| Formula | Space group | Case | Theory | Remark | Result |
|---|---|---|---|---|---|
| NbWS$_2$Se$_2$ | P$\bar{6}$m2, hexagonal | - | optB88-vdW | - | density of states within about 0.2 eV of the Fermi energy 0.473 states/eV per atom |
| ZrS | P4/nmm, tetragonal | under biaxial strain of -1.6% in the (110) plane | optB88-vdW | - | density of states within about 0.2 eV of the Fermi energy 0.680 states/eV per atom; strain energy per atom 9.617 meV/atom; mean biaxial stress (tension positive) -5.492 GPa |
| kotulskite (PdTe) | P6$_3$/mmc, hexagonal | - | HSE12 | - | density of states within about 0.2 eV of the Fermi energy 0.371 states/eV per atom; mean Fermi velocity ⟨v$_F$⟩ 7.184 10⁵ m/s |
| Au$_4$TeSe$_5$ | I4/m, tetragonal | - | r²SCAN | - | density of states within about 0.2 eV of the Fermi energy 0.428 states/eV per atom |
| Al$_4$Hf$_2$La | I4/mmm, tetragonal | - | r²SCAN | - | density of states within about 0.2 eV of the Fermi energy 0.842 states/eV per atom |
| Ni$_2$CaP$_4$ | I4/mmm, tetragonal | - | GGA-PBEsol | - | density of states within about 0.2 eV of the Fermi energy 0.267 states/eV per atom; Hill shear modulus 45.02 GPa; E$_{VRH}$ 119.9 GPa; C$_{11}$ 220.2 GPa; C$_{12}$ 68.56 GPa; C$_{13}$ 82.61 GPa |
| ZnHf$_4$GeC$_2$ | P$\bar{6}$m2, hexagonal | fixed Hf$_4$AuGeC$_2$ cell | r²SCAN+SOC | doubtful: the average over energy may be far from the value at the Fermi level itself, and can even change the other way | density of states within about 0.2 eV of the Fermi energy 0.378 states/eV per atom |
| CoPdNi2 | P4/mmm | - | HISS | doubtful: it relaxed to a cell whose proportions differ from the given one's by over 8% | density of states within about 0.2 eV of the Fermi energy 0.220 states/eV per atom; spin polarisation of the electronic states near the Fermi level -23.54 %; Hill shear modulus 46.46 GPa; E$_{VRH}$ 124.5 GPa; C$_{11}$ 182.0 GPa; C$_{12}$ 157.5 GPa |
| ScCuIn | P63/mmc | - | AM05 | - | density of states within about 0.2 eV of the Fermi energy 0.727 states/eV per atom |
| ZnRh$_3$Sr$_2$ | R$\bar{3}$m, rhombohedral | fixed La$_2$Rh$_3$Zn cell | r²SCAN | - | density of states within about 0.2 eV of the Fermi energy 0.584 states/eV per atom; free-carrier plasma energy averaged over all directions 3.091 eV; in-plane Drude plasma frequency 3.623 eV; c-axis unscreened plasma energy 1.551 eV; directionally averaged resistivity–mean free path product 23.20 10⁻¹⁶ Ω m²; in-plane ρλ product 17.05 10⁻¹⁶ Ω m² |
| Ga$_2$VTa | Amm2, orthorhombic | under biaxial strain of -0.8% in the (001) plane | r²SCAN | - | density of states within about 0.2 eV of the Fermi energy 0.308 states/eV per atom; mean Fermi velocity ⟨v$_F$⟩ 3.772 10⁵ m/s |
| NiAl3 | Cmcm | - | LDA | - | density of states within about 0.2 eV of the Fermi energy 0.287 states/eV per atom |
| Al$_6$ZrTi$_2$ | P6/mmm, hexagonal | - | GGA-PBEsol | - | density of states within about 0.2 eV of the Fermi energy 0.774 states/eV per atom; Hill shear modulus 61.32 GPa; E$_{VRH}$ 155.8 GPa; C$_{11}$ 186.0 GPa; C$_{12}$ 92.93 GPa; C$_{13}$ 68.69 GPa |
| InAu$_2$Ba | R$\bar{3}$m, rhombohedral | - | optB88-vdW | - | density of states within about 0.2 eV of the Fermi energy 0.607 states/eV per atom; mean Fermi velocity ⟨v$_F$⟩ 6.081 10⁵ m/s |
| CuMoNbTi | F$\bar{4}$3m, cubic | under biaxial strain of +1% in the (001) plane | TM | - | density of states within about 0.2 eV of the Fermi energy 1.000 states/eV per atom; mean Fermi velocity ⟨v$_F$⟩ 3.288 10⁵ m/s |
| MoZn3 | Pmm2 | - | HISS | - | density of states within about 0.2 eV of the Fermi energy 0.234 states/eV per atom; mean Fermi velocity ⟨v$_F$⟩ 4.762 10⁵ m/s |
| AlNi | Pmmn, orthorhombic | - | SCAN+rVV10 | - | density of states within about 0.2 eV of the Fermi energy 0.536 states/eV per atom; mean Fermi velocity ⟨v$_F$⟩ 4.785 10⁵ m/s |
| MoSi3C4 | Cm | - | r²SCAN+D3(BJ)-ATM | - | density of states within about 0.2 eV of the Fermi energy 0.240 states/eV per atom |
| IrY$_2$Si | Amm2, orthorhombic | - | r²SCAN+rVV10 | - | density of states within about 0.2 eV of the Fermi energy 0.627 states/eV per atom; mean Fermi velocity ⟨v$_F$⟩ 3.358 10⁵ m/s |
| TiTa3 | P4/nmm | - | GGA-PBEsol | - | density of states within about 0.2 eV of the Fermi energy 1.624 states/eV per atom |
| GaAuSSe | P6$_3$mc, hexagonal | - | r²SCAN+D3(BJ)-ATM | - | density of states within about 0.2 eV of the Fermi energy 0.655 states/eV per atom |
| In4AlPBi4 | I-4m2 | - | LDA | - | density of states within about 0.2 eV of the Fermi energy 0.083 states/eV per atom |
| AlPdIrZr | F$\bar{4}$3m, cubic | - | mBEEF | - | density of states within about 0.2 eV of the Fermi energy 0.512 states/eV per atom; mean Fermi velocity ⟨v$_F$⟩ 4.912 10⁵ m/s |
| Ti4InN2S | P-6m2 | - | r²SCAN | - | density of states within about 0.2 eV of the Fermi energy 0.520 states/eV per atom |